Q: What does DFT-HSE06 give for BaLaS2F (P4/nmm)?
A: The calculated least direct gap is 1.24 eV and the calculated band gap with spin-orbit coupling is 1.19 eV.

Task: estimate the r2SCAN+rVV10 result for CuIn2Se4 (I-4, no. 82).
Answer: states at the Fermi level per eV per atom of its element (Cu 3d) 1.19, states at the Fermi level per eV per atom of its element (In 5s) 0.013, states at the Fermi level per eV per atom of its element (In 5p) 0.062 and states at the Fermi level per eV per atom of its element (Se 4p) 0.81

Task: estimate the r2SCAN+rVV10 result for Sr4N2Cl5 (Immm, no. 71).
Answer: electron mass (along c) 4.2 m_e, electron mass (along a) 4.9 m_e and electron mass (along b) 15 m_e

Task: estimate the r2SCAN+rVV10 result for C26H38N6Ni (C2/m, no. 12).
Answer: electron density of states mass 11 m_e, effective density of conduction states at 300 K 9.2e+20 per cm³, distance to the next conduction band 0.00 eV, hole density of states mass 22 m_e, effective density of valence states at 300 K 2.5e+21 per cm³ and distance to the next valence band 0.35 eV

Task: estimate the DFT-r2SCAN result for Y3PtIn3Ge2 (P-62m, no. 189).
Answer: absorption of a small sphere in water (400 to 700 nm) 11 μm²/μm³ and absorption of a small sphere in water (700 to 1350 nm) 4.2 μm²/μm³

Task: estimate the DFT-r2SCAN result for Zr3CBiN (P-3m1).
Answer: formation energy -1.1 eV per atom

Task: estimate the DFT-r2SCAN result for Sr2Au3Al4Sb (P-4m2, no. 115).
Answer: nearest neighbours (Au–Al) 2.51 Å, nearest neighbours (Al–Sb) 2.75 Å and nearest neighbours (Sr–Al) 3.42 Å

Q: What does r2SCAN+rVV10 give for CsKCl6 (P2/m)?
A: The nearest neighbours (Cl–Cl) is 2.29 Å, the nearest neighbours (K–Cl) is 3.31 Å and the nearest neighbours (Cs–Cl) is 3.32 Å.